Relaxed structures from a DFT study of the gas-phase protolysis BI2CH3 + HI → BI3 + CH4

They can include metastable forms and fragments. Learned potentials proposed many of the starting structures.

A free molecule (1 B, 1 C, 3 H and 2 I atoms, singlet), relaxed in ωB97X-D3(BJ):
7
pbc="F F F"
C 0.537 -0.336 0.507
H 0.338 -1.395 0.726
H 1.497 -0.297 -0.041
H 0.68 0.224 1.442
B -0.535 0.299 -0.423
I -1.583 -0.87 -1.838
I -0.934 2.375 -0.374
